{"formula": "bare, unpassivated (101) surface of the anatase polymorph of TiO2", "case": "Cl atom (in Cl3Hf; bonded to Hf) of the adsorbed product of the step HfCl4 → HfCl3* + Cl*, coverage 0.86 per nm²", "xc": "r²SCAN ΔSCF on r²SCAN+rVV10 geometries", "remark": "its lab check passed, but had no case like this; the product may have lower forms", "core-level Cl 2p3/2 binding energy (from the vacuum level of the adsorbate-free surface, calibrated to one measured line) [eV]": 203.74}
{"formula": "α-Al2O3", "sg": "R-3c", "case": "oxygen vacancies, charge +2, no free-carrier scattering, 1e20 defects/cm³, averaged over directions", "xc": "PBEsol (partly with r²SCAN force constants) + T-matrix and Boltzmann transport", "remark": "the same calculation in r2SCAN missed its lab check on dopants that give free carriers; the defect's scattering is probably a little low; a lower structure may have been missed; this charge state may not be the stable one", "reduction of the lattice thermal conductivity at 300 K [%]": 17, "added thermal resistivity at 300 K [m K/kW]": 5.8}
{"formula": "reaction Si2H6* → 2 SiH3* on Mo/Si-terminated tetragonal MoSi2(110)", "xc": "r²SCAN+rVV10//rev-vdW-DF2", "remark": "the same calculation in rev-vdW-DF2 missed its lab check; it probably has a faster way to split", "energy of the transition state relative to the gas-phase reactant [eV]": -1.85}
{"formula": "amorphous In-Ga-Zn oxide (In:Ga:Zn = 4:2:3)", "case": "Zn atom (neighbours O at 1.90, 2.00, 2.02 and 2.05 Å; nearest metal Zn at 2.91 Å; 2.43 Å from the defect) at interstitial H (charge +1; as a hydroxyl; nearest metals Zn at 2.3 Å, Zn at 2.4 Å, Zn at 2.8 Å, In at 2.9 Å and Zn at 2.9 Å)", "xc": "HSE06 on r²SCAN geometries", "remark": "such values missed their lab check; a learned potential made the glass", "quadrupole coupling C_Q of ⁶⁷Zn [MHz]": 21.1, "field-gradient asymmetry η": 0.55}
{"formula": "wurtzite CoO(0001) with 5.7 bridging OH per nm² (a model of cobalt's native oxide)", "case": "reaction [C6H6N]* + Ru(EtCp)2 → EtCp* + [C6H6N]Ru(EtCp) (Ru(EtCp)2 = bis(ethylcyclopentadienyl)ruthenium) at a full inhibitor layer of aniline (bound by aniline + OH* → C6H6N* + H2O; 3.6 per nm²), less one molecule per cell,, 1.40 nm² cell", "xc": "r²SCAN+rVV10", "remark": "not checked against measurements; from a constrained structure, not a true saddle", "transition-state energy (relative to the separated reactants) [eV]": 2.14, "activation barrier (from the adsorbed state) [eV]": 3.23}
{"formula": "amorphous In-Ga-Zn-O (In:Ga:Zn = 2:3:1)", "case": "O atom (bonded to 1 In and 2 Ga; 3.16 Å from the defect) at an O vacancy (charge 0; the missing O was bonded to 2 In, 1 Ga and 1 Zn; nearest metals Ga at 1.6 Å, In at 1.7 Å, Zn at 2.1 Å, In at 2.5 Å and In at 3.5 Å)", "xc": "HSE06 on r²SCAN geometries", "remark": "such values missed their lab check; a learned potential made the glass", "quadrupole coupling C_Q of ¹⁷O [MHz]": 4.97}
{"formula": "gas-phase IrF6 + AlH3 ligand-exchange product complex before dissociation into IrHF5 and AlH2F", "case": "quartet", "xc": "ωB97X-D3(BJ)", "remark": "a structure keeps a stray imaginary mode", "Ir-F distance (bond that the reaction breaks) [Å]": 4.00, "Ir-F Mayer bond order (bond that the reaction breaks)": 0.00, "Al-H distance (bond that the reaction breaks) [Å]": 4.30, "Al-H Mayer bond order (bond that the reaction breaks)": 0.00, "Ir-H distance (bond that the reaction forms) [Å]": 1.54, "Ir-H Mayer bond order (bond that the reaction forms)": 0.94}
{"formula": "BiSbTe3", "sg": "P2/m", "case": "Ta_{Bi}, an ordered alloy", "xc": "r²SCAN+rVV10 with HSE06 band edges", "remark": "an unsure finite-size correction; spin-orbit coupling matters here, and is left out; less sure for a partly filled d or f shell; a charge may not be stable; this method missed its lab check", "transition level above valence band (+2/+1) [eV]": 0.45, "transition level below conduction band (+2/+1) [eV]": 0.16, "transition level above valence band (+1/0) [eV]": 0.51, "transition level below conduction band (+1/0) [eV]": 0.09}
{"formula": "low-density amorphous InGaZnO4 (4.75 g/cm³)", "case": "Zn atom (bonded to 3 O; to 4 O without the defect; 2.64 Å from the defect) at interstitial H (charge -1; as a hydroxyl; nearest metals Zn at 2.6 Å, In at 2.7 Å, Ga at 2.7 Å, Zn at 2.8 Å and Ga at 2.9 Å)", "xc": "r²SCAN", "remark": "such values missed their lab check; a learned potential made the glass; metals trap two of the electrons, and in HSE06 such forms are almost never as stable as charge +1; includes a lasting rearrangement of the glass; the sign means little, as η is near 1", "quadrupole coupling C_Q of ⁶⁷Zn [MHz]": -21.9, "field-gradient asymmetry η": 0.97}
{"formula": "fluorite CaF2", "case": "Y_{Ca}, in its lowest form at each charge", "xc": "r²SCAN", "remark": "not checked against measurements", "isotropic principal value of the elastic dipole (positive if it expands the crystal) (charge +1, Fermi level at the valence band top) [eV]": 0.1}
{"formula": "a single Gd adatom on Ag(111)", "xc": "transition-state theory on r²SCAN+rVV10", "remark": "this method missed its lab check on barriers; only a scale, as the barrier is under 3 kT", "rate per path of hopping in the easiest direction (25 °C) [s⁻¹]": 2.9e+11, "rate per path of hopping in the easiest direction (100 °C) [s⁻¹]": 3.8e+11, "rate per path of hopping in the easiest direction (250 °C) [s⁻¹]": 5.2e+11, "rate per path of hopping in the easiest direction (400 °C) [s⁻¹]": 6.2e+11}
{"formula": "adsorbed C2H5 on the (111) surface of iridium", "case": "1.03 nm² cell", "xc": "RPBE//rev-vdW-DF2", "mean formation energy per adsorbate (1.0 per nm², against CH4(g) and H2(g)) [eV]": 1.58, "mean formation energy per adsorbate (1.9 per nm², against CH4(g) and H2(g)) [eV]": 1.59, "mean formation energy per adsorbate (2.9 per nm², against CH4(g) and H2(g)) [eV]": 1.59, "mean formation energy per adsorbate (3.9 per nm², against CH4(g) and H2(g)) [eV]": 1.60, "mean formation energy per adsorbate (4.8 per nm², against CH4(g) and H2(g)) [eV]": 1.77, "mean formation energy per adsorbate (5.8 per nm², against CH4(g) and H2(g)) [eV]": 1.96}